DFT results

Task: estimate the PBEsol result for TaSi₄Ge₅ in Cm, monoclinic.
Answer: average Ta-site bond length (4 nearest neighbors) 2.525 angstrom